Computed values

With PBEsol, we obtain for Co_4 supported on β-Si3N4 (10-10) with 4.5 NH2 per nm² and 4.5 NH per nm² (prior to any reaction with the substrate) (remark: the same calculation in r2SCAN+rVV10 missed its lab check; may include a change of the surface itself; an atom lies within the surface; the flat form isn't level) an energy of the heaped or upright form less the flat-lying form of -0.04 eV.
Calculations on an O atom (bonded to 4 Zn; 3.44 Å from the defect) at an O vacancy (charge 0; the missing O was bonded to 1 In and 3 Zn; nearest metals In at 2.1 Å, Zn at 2.2 Å, Zn at 2.5 Å, Zn at 2.7 Å and Zn at 3.1 Å) in amorphous InZnO_x (In/Zn = 1/5) with r2SCAN (remark: such values missed their lab check; a learned potential made the glass; it may ionize in a larger cell) yield a quadrupole coupling C_Q of ¹⁷O of 1.50 MHz and a field-gradient asymmetry η of 0.63.
With rev-vdW-DF2, we obtain for the band of the bend of OH bonded to two Zn (mixed with the bend of OH bonded to Ga and In; the lower in wavenumber of 2 such; one mode per cell) at the reacting site before the step O-SiH2(NEt2)* + H2O → O-SiH2(OH)* + HNEt2 (earlier: SiH2(NEt2)2 binds at O-H and loses NEt2 as HNEt2) on amorphous InGaZnO4 with 6.9 OH per nm² (1.2 nm² cell) (remark: not checked against measurements; one small patch, and a learned potential made the glass) an infrared intensity (per cell, field normal to the surface) of 0.0 km/mol.
With r2SCAN+rVV10, we obtain for the band of the bend of OH bonded to Si (mixed with the Si-O stretch of OH bonded to Si; the lower in wavenumber of 2 such; 3 modes per cell) at the reacting site before the step O-MoOCl3* + H → O-MoOCl2* + HCl (earlier: MoOCl4 binds at O-H and loses Cl as HCl) on α-cristobalite SiO2(101) slab bearing 4.9 single silanols (≡Si-OH) per square nanometer of surface (simulation cell of 1.6 nm²) (remark: not checked against measurements) an infrared intensity (per cell, field normal to the surface) of 100 km/mol.